Computed values

hybrid DFT (HSE06) gives substitutional Sc on the B site in cubic boron phosphide a distance from the Sc atom to its nearest neighbour, P (charge +2) of 2.32 Å, a displacement of the Sc atom from the lattice site (charge +2) of 0.81 Å, a distance from the Sc atom to its nearest neighbour, P (charge 0) of 2.28 Å and a displacement of the Sc atom from the lattice site (charge 0) of 0.93 Å.